Computed values

[r2SCAN+rVV10] pristine MgO (100) facet, surface Mg atom (bonded to 5 O, and to Al of the adsorbate; 0.1 Å below the adsorbate-free surface's top heavy atom; one of 2 alike) beside the adsorbed product of the step AlMe3 → AlMe2* + Me*, surface coverage 0.71 nm⁻² (remark: the product may have lower forms): shortest Mg–O bond = 1.99 angstrom, longest Mg-O bond distance = 2.24 angstrom, surface–adsorbate Mg–Al bond length = 2.50 angstrom